With r2SCAN+rVV10, we obtain for the band of the twist of CH2 bonded to two C (mixed with the bend of CH bonded to two C and Ir; wag of CH2 bonded to two C; 5 modes per cell) at the reacting site after the step O-H* + Ir(EtCp)(cod) → O-Ir(cod)* + EtCpH (cod = 1,5-cyclooctadiene) on α-cristobalite SiO₂(101) surface with 4.9 single silanol groups per nm² (1.6 nm² cell) (remark: not checked against measurements; the product may have lower forms) an IR intensity per cell with the field normal to the surface of 8.5 km/mol.